{"formula": "Sn3AsO4F3", "sg": "R3", "xc": "PBEsol", "remark": "without LO-TO splitting", "highest phonon wavenumber at q = 0 (without LO–TO splitting) [1/cm]": 809}
{"formula": "CdHgS2", "sg": "R3m", "xc": "PET-OMAD-S (machine-learned potential)", "remark": "without LO-TO splitting", "highest phonon wavenumber at q = 0 (without LO–TO splitting) [1/cm]": 289}